{"formula": "zirconium tin oxide (ZrSn2O6)", "sg": "Cmmm, no. 65", "xc": "a fit to the RPA's screening (on r2SCAN's bands)", "reciprocal screening length [Å⁻¹]": 1.41}
{"formula": "CuCdBS3", "sg": "Cc, no. 9", "xc": "a fit to the RPA's screening (on r2SCAN's bands)", "reciprocal screening length [Å⁻¹]": 1.29}
{"formula": "barium oxide (BaO3)", "sg": "Aea2, no. 41", "xc": "a fit to the RPA's screening (on r2SCAN's bands)", "reciprocal screening length [Å⁻¹]": 1.37}
{"formula": "Al2Ti2SnSi2O13", "sg": "P312, no. 149", "xc": "a fit to the RPA's screening (on r2SCAN's bands)", "reciprocal screening length [Å⁻¹]": 1.40}
{"formula": "lithium niobite (LiNbO2)", "xc": "a fit to the RPA's screening (on r2SCAN's bands)", "reciprocal screening length [Å⁻¹]": 1.44}
{"formula": "LiCu2VSe4", "sg": "P-42m", "xc": "a fit to the RPA's screening (on r2SCAN's bands)", "reciprocal screening length [Å⁻¹]": 1.18}
{"formula": "sodium aluminum telluride (NaAlTe2)", "sg": "Ibam, no. 72", "xc": "a fit to the RPA's screening (on r2SCAN's bands)", "reciprocal screening length [Å⁻¹]": 1.13}
{"formula": "BaPbAl4O8", "sg": "P21", "xc": "a fit to the RPA's screening (on r2SCAN's bands)", "reciprocal screening length [Å⁻¹]": 1.31}
{"formula": "SrHf(BO3)2", "sg": "R-3, no. 148", "xc": "a fit to the RPA's screening (on r2SCAN's bands)", "reciprocal screening length [Å⁻¹]": 1.43}
{"formula": "sodium niobium oxide (NaNbO2)", "sg": "P63/mmc, no. 194", "xc": "a fit to the RPA's screening (on r2SCAN's bands)", "reciprocal screening length [Å⁻¹]": 1.39}
{"formula": "orthorhombic InS", "xc": "a fit to the RPA's screening (on r2SCAN's bands)", "reciprocal screening length [Å⁻¹]": 1.23}
{"formula": "orthorhombic-II HfO2", "xc": "a fit to the RPA's screening (on r2SCAN's bands)", "reciprocal screening length [Å⁻¹]": 1.58}
{"formula": "beryllium aluminum sulfide (BeAl4S7)", "sg": "C2/m, no. 12", "xc": "a fit to the RPA's screening (on r2SCAN's bands)", "reciprocal screening length [Å⁻¹]": 1.29}
{"formula": "InSiSe3", "sg": "R-3", "xc": "a fit to the RPA's screening (on r2SCAN's bands)", "reciprocal screening length [Å⁻¹]": 1.21}
{"formula": "lithium magnesium zinc arsenide (Li3Mg2ZnAs3)", "sg": "I-4m2, no. 119", "xc": "a fit to the RPA's screening (on r2SCAN's bands)", "reciprocal screening length [Å⁻¹]": 1.15}
{"formula": "potassium strontium phosphide (KSrP)", "sg": "P4/nmm, no. 129", "xc": "a fit to the RPA's screening (on r2SCAN's bands)", "reciprocal screening length [Å⁻¹]": 1.09}
{"formula": "Y2CF2", "sg": "P-3m1, no. 164", "xc": "a fit to the RPA's screening (on r2SCAN's bands)", "reciprocal screening length [Å⁻¹]": 1.36}
{"formula": "Cs3RbTe3S3", "sg": "P1, no. 1", "xc": "a fit to the RPA's screening (on r2SCAN's bands)", "reciprocal screening length [Å⁻¹]": 1.13}
{"formula": "Cd4Te3Se", "sg": "P-43m", "xc": "a fit to the RPA's screening (on r2SCAN's bands)", "reciprocal screening length [Å⁻¹]": 1.14}
{"formula": "Bi4As4O11S", "sg": "P1, no. 1", "xc": "a fit to the RPA's screening (on r2SCAN's bands)", "reciprocal screening length [Å⁻¹]": 1.29}
{"formula": "ZnBe3Se4", "sg": "P-4m2", "xc": "a fit to the RPA's screening (on r2SCAN's bands)", "reciprocal screening length [Å⁻¹]": 1.26}
{"formula": "InNbO3", "sg": "R3m", "xc": "a fit to the RPA's screening (on r2SCAN's bands)", "reciprocal screening length [Å⁻¹]": 1.36}
{"formula": "Sb2Se5", "sg": "Ama2", "xc": "a fit to the RPA's screening (on r2SCAN's bands)", "reciprocal screening length [Å⁻¹]": 1.16}
{"formula": "barium hafnium nitride (BaHfN2)", "sg": "P4/nmm, no. 129", "xc": "a fit to the RPA's screening (on r2SCAN's bands)", "reciprocal screening length [Å⁻¹]": 1.36}